First-principles data

Calculations on a neutral Tl vacancy in TlTa6Se8 (P-6) with r2SCAN yield a change in total cell magnetization due to one vacancy of 0.00 μB.
Calculations on AgBeAlTe3 (Cc, No. 9) with derived from a search for surface states (r2SCAN+rVV10) yield a surface-to-bulk band gap ratio (semilocal DFT) of 97 %.